Computed values

crystal	space group	system	theory	remark	result
hydroxylated wz-ZnO(0001) (5.6 μ-OH nm⁻²)	-	surface O atom (bonded to Zn, and to Cl of the adsorbate; 0.7 Å above the adsorbate-free surface's top heavy atom) beside reacted ClF3 (split into ClF2 (on O and Zn) and F (on Zn)), at a coverage of 0.92/nm²	HSE06 ΔSCF on r2SCAN+rVV10 geometries	its lab check passed, but had no case like this; the slab has an unscreened polarization field; the slab's own field lowers the top's lines by roughly 0.2 eV against the substrate's; other products may be lower; less sure, as electrons probably drifted into a level that the hole pulls down	BE(O 1s) relative to E_vac of the surface prior to adsorption (single-line experimental calibration) 536.45 eV; O 1s core-level shift with respect to the substrate line 3.34 eV
a-In–Ga–Zn–O with cation ratio In:Ga:Zn = 1:4:1	-	Ga atom (bonded to 4 O; 3.04 Å from the defect) at interstitial H (charge -1; as a hydroxyl; nearest metals Ga at 2.4 Å, Ga at 2.5 Å, Ga at 2.6 Å, Ga at 3.0 Å and In at 3.1 Å)	LAK on r2SCAN geometries	such values missed their lab check; a learned potential made the glass; metals trap two of the electrons, and in HSE06 such forms are almost never as stable as charge +1	⁷¹Ga quadrupolar coupling constant C_Q -32.0 MHz
bare Pt(111)	-	Co atom (in C12H9Co2O6; bonded to 4 C; one of 2 alike) of reacted dicobalt hexacarbonyl tert-butylacetylene (split into C12H9Co2O6 (on Pt) and H (on Pt)), coverage 0.94 per nm²	PBEsol ΔSCF on r2SCAN+rVV10 geometries	its lab check passed, but had no case like this; its calibration, in a metal, may not carry over; other products may be lower; less sure for a transition metal in a compound	Co 2p3/2 binding energy (referenced to the Fermi level, calibrated to one measured line) 779.15 eV
Ir(111), with a quarter layer of O in fcc hollows (2×2)	-	Al atom (bonded to C and 2 Cl, and to O of the surface) of intact adsorbed AlMeCl2, coverage 0.98 per nm²	r2SCAN on r2SCAN+rVV10 geometries	at best metastable, as a reacted form is lower	initial-state Bader charge of Al (no core hole) 2.35 e; Bader charge of Al with the core hole (hole charge included) 2.52 e; ΔN_Bader of the adsorbate (core-hole state minus ground state, overestimates charge transfer) 0.41
the reaction RuCl2(CO)3* → RuCl(CO)3* + Cl* on Ru(0001) precovered with 11.8 Si per nm²	-	1.02 nm² cell	optB88-vdW//rev-vdW-DF2	the same calculation in rev-vdW-DF2 missed its lab check on clean surfaces' barriers; the layer has a lower arrangement that the search missed; an earlier saddle may be higher	apparent activation barrier, referenced to the gas-phase reactant -3.30 eV; transition-state energy relative to that on the clean surface, both referenced to the gas phase 1.41 eV
Pt2Si	I4/mmm, tetragonal	substrate-free layer, 0.41 nm thick, parallel to the (112) plane, thickness of 2 atomic planes	PBEsol on rescaled r2SCAN geometries	-	DOS at EF 0.482 states/(eV atom)
V_O near the amorphous-Al2O3/ZnO(11-20) interface	-	3.8 Å into the ZnO from interface 1, total charge 0, reaction: the O vacancy + H2 → 2 H on its cations	r²SCAN	one path at one site in one model; only H's modes are counted; not checked against measurements	ZPE(TS) − ZPE(initial state), H isotope -0.149 eV; zero-point energy contribution to the forward reaction barrier for deuterium -0.106 eV; zero-point correction to the reverse barrier with hydrogen -0.072 eV; zero-point correction to the reverse barrier with deuterium -0.051 eV; zero-point energy of the products minus that of the reactants, with hydrogen -0.077 eV; ΔZPE of reaction for D -0.054 eV
rutile SnO2 with 3.1 substitutions per nm² (2 F for one O) on its originally clean (110) facet	-	reaction O(surface) + F2(g) → 2 F(surface) + 1/2 O2(g), A = 1.29 nm² per surface cell	r2SCAN+rVV10	not checked against measurements; sensitive to the slab's thickness	cumulative average reaction energy up to this coverage, starting from zero -5.17 eV
Ti5Si3	P63/mcm	Ir on Ti's site, the lowest of the inequivalent sites, rich limits set by the pure elements or spontaneous vacancies, ignoring other compounds	RPBE on r2SCAN geometries	not checked against measurements	defect formation energy of dissolved Ir, Ti-rich chemical potentials, bulk Ir reference 0.01 eV; defect formation energy of dissolved Ir, Si-rich chemical potentials, bulk Ir reference -1.19 eV
hydroxylated α-cristobalite SiO2(101) with 4.9 single silanols per nm²	-	reaction Ni(CO)4 → Ni(CO)3* + CO (neutral ligand's displacement), lateral cell area of 1.63 nm²	r2SCAN+rVV10	not checked against measurements	adsorption energy before reaction (negative if bound) -0.50 eV; E(separated products) − E(separated reactants) 0.86 eV; energy change from the separated reactants to the separated products, at the energetically preferred site found 0.69 eV; energy change from separated reactants to products still adsorbed on the surface 0.67 eV; energy required to desorb the gaseous product 0.20 eV
MgO	Fm-3m	Al on Mg's site next to B on Mg's site, in its lowest form at each charge	HSE06	the supercell may bias an open shell's anisotropy; not checked against measurements	change in defect formation energy at -1.5% volumetric strain under hydrostatic deformation, charge state +1, Fermi level at the VBM -37 meV; change in defect formation energy at +1.5% volumetric strain under hydrostatic deformation, charge state +1, Fermi level at the VBM 31 meV; formation energy shift for q = +1 at EF = EV under -2% in-plane biaxial strain on (001), energetically preferred orientation -77 meV; formation energy shift for q = +1 at EF = EV under +2% in-plane biaxial strain on (001), energetically preferred orientation 34 meV; formation energy at -1% strain under [110] uniaxial stress relative to the unstrained crystal, charge state +1, energetically most favourable orientation, Fermi level at the valence band maximum -45 meV; formation energy at +1% strain under [110] uniaxial stress relative to the unstrained crystal, charge state +1, energetically most favourable orientation, Fermi level at the valence band maximum 11 meV
clean Si(111)-(2×2) with adatoms	-	reaction PH2C(CH3)3(g) → PHC(CH3)3* + H* (dissociative adsorption; PHC(CH3)3 goes to the Si rest atom and H to the Si adatom) at an adatom and the nearest rest atom (bare Si and bare Si), lateral cell area of 1.54 nm²	r2SCAN+rVV10	-	r(P-Si), bond formed, in the product geometry 2.27 Å; r(H-Si), bond formed, in the product geometry 1.50 Å
calcium-doped InAs (F-43m) with a dopant concentration of 2.8×10²⁰ atoms/cm³ (1.56% of the indium replaced)	-	regular array of uncharged dopant atoms, r2SCAN+rVV10-optimized cell of the undoped host, spin-orbit effects omitted	r²SCAN	the same calculation in HSE06 missed its lab check	ΔEBM (pristine host, rigid-band model, equal hole density) 0.247 eV; rigid-band optical mass of the undoped host at the same hole density 0.468 m_e; unscreened ħω_p (undoped host, rigid bands, same hole concentration) 0.904 eV
reaction Al(CH3)3* → Al(CH3)2* + CH3* on Al-terminated RuAl(100) precovered with 2.5 acac per nm²	-	1.61 nm² cell, acac: acetylacetonate	harmonic transition-state theory on RPBE//rev-vdW-DF2	-	log10 of the site-normalized backward rate constant in s⁻¹ at unit coverages, 300 °C 1.5
breaking of the silicon-silicon bond in Si(SiH3)(OH)2-SiH3 (a molecular model of silicon) by the HF2⁻ ion in water	-	1 M etchant, no further explicit water, associative path	PBE0-D3(BJ)/SMD//B3LYP-D4	this method missed its lab check; the change with temperature is unreliable; with so few waters the barrier may be far off	log10 of the per-bond transition state theory rate in s⁻¹ at 80 °C in 1 M etchant 6.1
near-interface Si-O bond (regular, non-defective) in SiO2 on polar-face 4H-SiC	-	1.7 Å into the amorphous SiO2 from interface 1, the Si face, (0001), of 4H-SiC against SiO2, total charge 0, reaction: among the atoms of Si-O + HF, a step that breaks F-H and forms Si-F and O-H	HSE06	one path at one site in one model; a more direct path may be much lower; not checked against measurements	forward reaction barrier 1.09 eV; activation energy for the reverse reaction, Ea,r 0.19 eV
amorphous indium-gallium oxide (1:1 In:Ga)	-	Ga atom (bonded to 4 O; 3.17 Å from the defect) at an O vacancy (charge +2; the missing O was bonded to 3 Ga; nearest metals Ga at 2.0 Å, Ga at 2.2 Å, Ga at 2.3 Å, Ga at 3.2 Å and In at 3.5 Å)	HSE06 on r2SCAN geometries	such values missed their lab check; a learned potential made the glass; the sign means little, as η is near 1	⁷¹Ga quadrupolar coupling constant C_Q -10.5 MHz
ordered Ga0.25Al0.75P	P-43m, cubic	chromium in an interstitial position, alloy with an ordered atomic arrangement	HSE06	-	shortest Cr–P separation, defect charge +2 2.38 Å; shortest Cr–P separation, defect charge +1 2.44 Å; shortest Cr–P separation, defect charge 0 2.43 Å
W2C	P-31m	N trapped at a vacancy of C, the lowest of the inequivalent C sites	RPBE on rescaled r2SCAN geometries	not checked against measurements; the lowest interstitial has a host atom off its site, which may take a high barrier to reach; in the undisturbed crystal it would dissolve less, bind to vacancies more strongly and perhaps move faster; includes the vacancy's move to another kind of site	log10 of the vacancy-to-host-atom ratio at which half of the nitrogen is trapped at 100 °C -14.6; log10 of the vacancy-to-host-atom ratio at which half of the nitrogen is trapped at 400 °C -7.9; log10 of the vacancy-to-host-atom ratio at which half of the nitrogen is trapped at 800 °C -4.8
clean (101) face of TiO2 in the anatase structure	-	O atom (bonded to H and O; donating an H bond to O) of intact adsorbed H2O2, at a coverage of 0.86/nm²	r2SCAN ΔSCF on r2SCAN+rVV10 geometries	not checked against measurements	ΔEIS(O 1s) relative to O bonded to H and O in gaseous H2O2 0.40 eV
the reaction Ti(CH3)Cl3* → TiCl3* + CH3* on Si-terminated C54-TiSi2(111) precovered with 3.7 N(CH3)2 per nm²	-	1.36 nm² cell	harmonic transition-state theory on RPBE//rev-vdW-DF2	the barrier may be far too high, as the path may not begin at the reactant's lowest pose; any barrier to entering the layer is left out; may be too fast, as any rise to the separated fragments isn't counted	log10(sr) at 300 °C, with sr the reactive sticking coefficient without blocking by the layer -14.2
hafnon (HfSiO4)	-	defect pair of a silicon antisite on the hafnium site and a nitrogen atom occupying an oxygen lattice site, charge -2, spin 1/2, about C1 symmetry, nucleus: N with 2 Si at 1.65 to 1.68 Å and 1 Hf at 2.15 Å, part of the defect, 1.68 Å from the atom with the most spin	HSE06	-	isotropic hyperfine parameter A_iso of ¹⁴N 23.8 MHz; nitrogen-14 anisotropic hyperfine parameter (A∥ − a)/2 3.54 MHz; Voronoi atomic spin population ρ 0.065 electrons; atomic s spin population ρs (PAW sphere) 0.008 electrons; p-orbital spin population in the atom's PAW sphere 0.043 electrons
amorphous indium-gallium oxide (2:1 In:Ga)	-	O atom (bonded to 2 In and 1 Ga at 1.87 to 2.23 Å), defect-free, melt-quenched sample 7	r²SCAN	such values missed their lab check; a learned potential made the glass	¹⁷O NMR quadrupolar coupling parameter C_Q 4.70 MHz; electric field gradient asymmetry parameter 0.35
the reaction Hf(NH)F3* + H* → Hf(NH)F2* + HF* on Hf/N-terminated HfN(100)	-	-	optB88-vdW//rev-vdW-DF2	the same calculation in rev-vdW-DF2 missed its lab check; freeing the products takes more than this barrier; a much lower path may exist; no saddle, and the path may rise further; a reactant or product has no intact minimum	energy barrier of the proposed pathway from the isolated adsorbed reactants 3.21 eV
cuprite Cu2O	-	defect pair of the oxygen vacancy and a magnesium atom occupying a copper lattice site, charge -1, atom: Cu with 1 O at 1.94 Å and 3 Cu at 2.41 to 2.48 Å, bonded to the defect's own Cu	HSE06 ΔSCF on r2SCAN geometries	such values missed their lab check, which had only other elements	Cu 2p BE shift vs. pristine crystal -0.70 eV
Ni2Al3	P-3m1	Sc on Ni's site, rich limits set by the pure elements or spontaneous vacancies, ignoring other compounds	PBEsol on r2SCAN geometries	not checked against measurements; may not be converged with the cell's size	defect formation energy of dissolved Sc, Ni-rich chemical potentials, bulk Sc reference 3.31 eV; defect formation energy of dissolved Sc, Al-rich chemical potentials, bulk Sc reference 1.76 eV
amorphous InGaZnO4 with a surface OH density of 6.9 nm⁻²	-	band of the symmetric C-H stretch of CH3 bonded to Al (2 modes per cell) at the reacting site before the step O-H* + O-AlMe2* → (O)2AlMe* + CH4 (earlier: AlMe3 monomer binds at O-H and loses Me as CH4), A_cell = 1.2 nm²	rev-vdW-DF2	not checked against measurements; one small patch, and a learned potential made the glass	absolute IR intensity A per cell (E-field perpendicular to the surface) 4.5 km/mol
C diffusion along the Σ19 (116)[1-10] symmetric tilt grain boundary in bcc Mo	-	-	r²SCAN	this method missed its lab check	E_segr vs the solute in its ground-state site in bulk Mo (<0 = bound) -2.51 eV
antipolar orthorhombic (Pbca) Hf0.5Zr0.5O2 doped with 18.8 cat.% Tm, charge-compensated by oxygen vacancies on 4.69% of the O sites	-	fully relaxed Hf13Zr13Tm6O61 supercell, one special quasi-random structure	r2SCAN+rVV10	a more distorted form of the stress-free antipolar phase is lower	effective coordination number of O 3.4; mean interatomic distance from O to its bonded neighbors 2.152 Å
amorphous In-Ga oxide (In:Ga = 1:5)	-	O atom (bonded to 3 Ga; 3.81 Å from the defect) at an O vacancy (charge +2; the missing O was bonded to 2 In and 2 Ga; nearest metals Ga at 1.7 Å, Ga at 2.2 Å, In at 2.5 Å, In at 2.9 Å and Ga at 3.1 Å)	r²SCAN	not checked against measurements; a learned potential made the glass; includes a lasting rearrangement of the glass; without the cell's charged background, about 0.2 eV higher per unit of positive charge; with the core hole its sign may differ	ΔEB(O 1s, initial state) with respect to the pristine-film O average 0.26 eV; O 1s binding energy shift without final-state effects, relative to the same atom in the absence of the defect 0.45 eV
hydroxylated monoclinic HfO2 (001) facet with 7.6 μ-OH groups per nm²	-	N atom (in C12H29N3Ta; bonded to 2 C and Ta, and to Hf of the surface) of the adsorbed product of the step O-H* + Ta(NtBu)(NEt2)3 → O-Ta(NtBu)(NEt2)2* + HNEt2, at a coverage of 0.95/nm²	r2SCAN ΔSCF on r2SCAN+rVV10 geometries	not checked against measurements; the product may have lower forms	ΔBE N 1s (ref. N bonded to 2 C and Ta in gaseous Ta(NtBu)(NEt2)3) -0.08 eV; initial-state part of the N 1s shift (relative to N bonded to 2 C and Ta in gaseous Ta(NtBu)(NEt2)3) 0.86 eV; final-state (screening) part of the N 1s shift (relative to N bonded to 2 C and Ta in gaseous Ta(NtBu)(NEt2)3) -0.94 eV
interstitial O near the interface of amorphous HfO2 on amorphous In3GaZn2O8	-	5.1 Å into the amorphous HfO2 from interface 1, bonded to 2 Hf + 1 O at charge 0, bonded to 3 Hf at charge -2	HSE06	one site in one model; a metastable level; includes a wider rearrangement of the stack; this method missed its lab check	Fermi level above the amorphous HfO2 VBM at which charge states -1 and -2 have equal formation energy 1.40 eV; CTL (-1/-2) depth below the a-HfO2 CBM 4.15 eV